Computed values

When Bi4Te3S3 (R3m) is calculated with r2SCAN+rVV10 and r2SCAN, the average electronic permittivity ε_el is 16.83.
We ran r2SCAN+rVV10 and r2SCAN on CuIn₃P₂Te₂ (P4̄m2) and found that its average electronic permittivity ε_el is 11.34.
When LaCuZnAs2 (P3m1) is calculated with DFT-r2SCAN, the average electronic permittivity ε_el is 17.13.
When Ga₄AlSb₅ (R3m) is calculated with r2SCAN+rVV10 and r2SCAN, the average electronic permittivity ε_el is 14.01.